Within r2SCAN, Mg3Rh3Sb (R-3m) is found to have a modulus of elasticity in shear of 56 GPa and an elastic modulus (E) of 145 GPa.
Within r2SCAN, a dilute Cu solute in Ru5Rh3 (Pmm2) is found to have a ΔH_sol(Cu) of 0.36 eV, a Cu solution enthalpy at saturation of 0.36 eV, a Cu solute misfit volume ΔV of -1.2 Å^3 and an excess of the dissolution enthalpy at saturation over its element-referenced value of 0.00 eV.